Formula & Case & Method & Remark & ¹⁷O quadrupole coupling C_Q (eQV_zz/h) [MHz] \\
\hline
InGaZnO4 (amorphous) & O atom (bonded to 1 In, 2 Ga and 1 Zn at 1.84 to 2.25 Å), sample 1, generated by quenching, no defect introduced & r²SCAN with semicore states & such values missed their lab check; a learned potential made the glass & -3.41 \\